Computed values

Compound, Case, Method, Remark, Result
the reaction AlH(CH3)2Cl* → AlH(CH3)2* + Cl* on Al-terminated Al3Ta(110), -, harmonic transition-state theory on optB88-vdW//rev-vdW-DF2, the same calculation in rev-vdW-DF2 missed its lab check on barriers, "log₁₀ of the forward rate constant k_f (s⁻¹) at 200 °C 6.1; log₁₀ of the forward rate constant k_f (s⁻¹) at 300 °C 7.2; log₁₀ of the forward rate constant k_f (s⁻¹) at 400 °C 7.9; log10 of the reverse rate constant in s⁻¹ at 300 °C, per site at unit coverages 7.9"
decomposition of adsorbed Mo(C6H6)(CO)3 to adsorbed Mo(CO)3 and adsorbed C6H6 on Mo(110) with 11.4 preadsorbed O atoms per nm², simulation cell of 1.75 nm² in the surface plane, harmonic transition-state theory on optB88-vdW//rev-vdW-DF2, "the same calculation in rev-vdW-DF2 missed its lab check on clean surfaces' barriers; the layer rearranges into a higher form than its reference, and a lower one may exist; the layer has a lower arrangement that the search missed; the surface itself rearranges; only an estimate, as no saddle converged", "log₁₀ of the forward rate constant k_f (s⁻¹) at 200 °C -11.1; log₁₀ of the forward rate constant k_f (s⁻¹) at 300 °C -6.9; log₁₀ of the forward rate constant k_f (s⁻¹) at 400 °C -3.8; log10 of the reverse rate constant in s⁻¹ at 300 °C, per site at unit coverages -8.1"
CH3* → CH2* + H* on Rh(211), -, harmonic transition-state theory on RPBE//rev-vdW-DF2, -, "log₁₀ of the forward rate constant k_f (s⁻¹) at 200 °C 9.4; log₁₀ of the forward rate constant k_f (s⁻¹) at 300 °C 10.0; log₁₀ of the forward rate constant k_f (s⁻¹) at 400 °C 10.5; log10 of the reverse rate constant in s⁻¹ at 300 °C, per site at unit coverages 8.9"
the reaction N2H4* + O* → NH2NH* + OH* on Ru(0001) precovered with 11.8 O per nm², 1.02 nm² cell, harmonic transition-state theory on rev-vdW-DF2, "this method missed its lab check on clean surfaces' barriers; the barrier may be too low, as DFT didn't follow the whole path", "log10 of the forward rate coefficient in s⁻¹ per surface site at 200 °C, for unit coverages of the reactants 4.9; log10 of the forward rate coefficient in s⁻¹ per surface site at 300 °C, for unit coverages of the reactants 6.3; log10 of the forward rate coefficient in s⁻¹ per surface site at 400 °C, for unit coverages of the reactants 7.2; log10 of the reverse rate constant in s⁻¹ at 300 °C, per site at unit coverages 4.3"